Simulation summary

| Crystal | Theory | Remark | Result |
|---|---|---|---|
| Ga2AsP(001) with an α-FeSi2 overlayer | r2SCAN with HSE06 band edges | this method failed a lab check: a barrier's change between two contacts on one III–V crystal; this method failed a lab check: a barrier's change between two nitrides or other such compounds on Si or Ge | electron injection barrier 0.97 eV; hole injection barrier 0.84 eV |
| rhombohedral PdCoO2(01-15)/α-GaGeTe(0001) contact | r2SCAN+rVV10 with HSE06 band edges | this method failed a lab check: a barrier's change between two metals on one substrate | electron injection barrier 0.47 eV; hole injection barrier 0.33 eV |
| Mo(110) in contact with BN(0001) (layered boron nitride structure) | r2SCAN+rVV10 with HSE06 band edges | - | electron injection barrier 2.82 eV |
| AlN(0001) with an YNi3 overlayer | r2SCAN with HSE06 band edges | this method failed its lab check | electron injection barrier 2.93 eV; hole injection barrier 2.68 eV |